formula & system & theory & remark & initial-state Ga 1s binding-energy shift (relative to its element's mean in the defect-free film) [eV] & initial-state Ga 1s binding-energy shift (relative to the same atom without the defect) [eV] \\
\hline
amorphous Ga-Zn oxide (Ga:Zn = 5:1) & Ga atom (bonded to 5 O; to 6 O without the defect; 3.11 Å from the defect) at interstitial H (charge -1; as H on metal; nearest metals Zn at 1.7 Å, Ga at 1.7 Å, Zn at 2.5 Å, Ga at 2.9 Å and Ga at 3.1 Å) & r²SCAN & not checked against measurements; a learned potential made the glass; usually not the lowest form at this charge; without the cell's charged background, about 0.2 eV higher per unit of positive charge; with the core hole its sign may differ & -0.36 & -0.02 \\
amorphous InGaZnO_x (In/Ga/Zn molar ratio 1/3/2) & Ga atom (bonded to 5 O; 2.89 Å from the defect) at interstitial H (charge +1; as a hydroxyl; nearest metals Zn at 2.2 Å, Zn at 2.4 Å, In at 2.6 Å, Zn at 2.6 Å and Ga at 2.9 Å) & r²SCAN & not checked against measurements; a learned potential made the glass; without the cell's charged background, about 0.2 eV higher per unit of positive charge; with the core hole its sign may differ & 0.23 & 0.17 \\
amorphous In-Ga oxide (In:Ga = 3:1) & Ga atom (bonded to 4 O; 3.64 Å from the defect) at an O vacancy (charge +2; the missing O was bonded to 3 In and 1 Ga; nearest metals In at 1.9 Å, In at 2.2 Å, Ga at 2.4 Å, In at 2.6 Å and In at 3.3 Å) & r²SCAN & not checked against measurements; a learned potential made the glass; without the cell's charged background, about 0.2 eV higher per unit of positive charge; with the core hole its sign may differ & 0.48 & 0.66 \\
amorphous In-Ga mixed oxide with a molar In-to-Ga ratio of 1:2 & Ga atom (bonded to 4 O; 3.16 Å from the defect) at interstitial H (charge -1; as H on metal; nearest metals In at 1.9 Å, In at 2.0 Å, Ga at 3.2 Å, Ga at 3.2 Å and In at 3.5 Å) & r²SCAN & not checked against measurements; a learned potential made the glass; usually not the lowest form at this charge; includes a lasting rearrangement of the glass; without the cell's charged background, about 0.2 eV higher per unit of positive charge; with the core hole its sign may differ & 0.01 & 0.17 \\
amorphous Ga-Zn mixed oxide with a molar Ga-to-Zn ratio of 2:1 & Ga atom (bonded to 4 O; 2.42 Å from the defect) at interstitial H (charge -1; as a hydroxyl; nearest metals Ga at 2.4 Å, Ga at 2.4 Å, Ga at 2.6 Å, Ga at 2.9 Å and Ga at 3.0 Å) & r²SCAN & not checked against measurements; a learned potential made the glass; metals trap two of the electrons; includes a lasting rearrangement of the glass; without the cell's charged background, about 0.2 eV higher per unit of positive charge; with the core hole its sign may differ & 0.04 & 0.15 \\
amorphous Ga-Zn mixed oxide with a molar Ga-to-Zn ratio of 1:5 & Ga atom (bonded to 4 O; 3.57 Å from the defect) at an O vacancy (charge +2; the missing O was bonded to 4 Zn; nearest metals Zn at 2.0 Å, Zn at 2.2 Å, Zn at 2.6 Å, Zn at 2.9 Å and Zn at 3.3 Å) & r²SCAN & not checked against measurements; a learned potential made the glass; without the cell's charged background, about 0.2 eV higher per unit of positive charge; with the core hole its sign may differ & 0.07 & 0.31 \\
amorphous Ga-Zn mixed oxide with a molar Ga-to-Zn ratio of 1:2 & Ga atom (bonded to 4 O; 3.04 Å from the defect) at interstitial H (charge +1; as a hydroxyl; nearest metals Zn at 2.3 Å, Zn at 2.5 Å, Ga at 2.6 Å, Zn at 2.8 Å and Zn at 2.9 Å) & r²SCAN & not checked against measurements; a learned potential made the glass; without the cell's charged background, about 0.2 eV higher per unit of positive charge; with the core hole its sign may differ & -0.37 & 0.18 \\
amorphous In-Ga-Zn oxide (In:Ga:Zn = 4:1:1) & Ga atom (bonded to 4 O; 2.85 Å from the defect) at interstitial H (charge +1; as a hydroxyl; nearest metals Zn at 2.4 Å, Zn at 2.5 Å, In at 2.6 Å, Ga at 2.6 Å and Ga at 2.8 Å) & r²SCAN & not checked against measurements; a learned potential made the glass; without the cell's charged background, about 0.2 eV higher per unit of positive charge; with the core hole its sign may differ & 0.14 & 0.11 \\
amorphous Ga-Zn mixed oxide with a molar Ga-to-Zn ratio of 1:1 & Ga atom (bonded to 4 O; 3.10 Å from the defect) at interstitial H (charge -1; as a hydroxyl; nearest metals Zn at 2.2 Å, Zn at 2.5 Å, Ga at 2.7 Å, Ga at 2.8 Å and Ga at 3.0 Å) & r²SCAN & not checked against measurements; a learned potential made the glass; metals trap two of the electrons; without the cell's charged background, about 0.2 eV higher per unit of positive charge; with the core hole its sign may differ & -0.20 & -0.15 \\
amorphous In-Ga-Zn oxide (In:Ga:Zn = 3:2:1) & Ga atom (bonded to 4 O; 3.16 Å from the defect) at an O vacancy with one H 2.9 Å away (charge -1; as H on metal; the missing O was bonded to 1 In, 1 Ga and 2 Zn; the metals nearest to the vacant site are Ga at 1.7 Å, In at 1.9 Å, Zn at 2.2 Å, Zn at 2.3 Å and In at 3.6 Å) & r²SCAN & not checked against measurements; a learned potential made the glass; it may ionize in a larger cell; metals trap two of the electrons, and in HSE06 such forms are almost never as stable as charge +1; without the cell's charged background, about 0.2 eV higher per unit of positive charge; with the core hole its sign may differ & 0.34 & -0.11 \\
amorphous In-Ga mixed oxide with a molar In-to-Ga ratio of 1:5 & Ga atom (bonded to 4 O; 3.06 Å from the defect) at interstitial H (charge +1; as a hydroxyl; nearest metals Ga at 2.4 Å, Ga at 2.5 Å, Ga at 2.9 Å, In at 3.0 Å and Ga at 3.1 Å) & r²SCAN & not checked against measurements; a learned potential made the glass; includes a lasting rearrangement of the glass; without the cell's charged background, about 0.2 eV higher per unit of positive charge; with the core hole its sign may differ & -0.10 & -0.16 \\
amorphous InGaZnO_x (In/Ga/Zn molar ratio 2/1/1) & Ga atom (bonded to 4 O; 3.96 Å from the defect) at an O vacancy (charge 0; the missing O was bonded to 1 In and 2 Ga; nearest metals In at 1.6 Å, Ga at 1.7 Å, Ga at 2.2 Å, Zn at 3.4 Å and Zn at 3.5 Å) & r²SCAN & not checked against measurements; a learned potential made the glass; with the core hole its sign may differ & 0.00 & -0.31 \\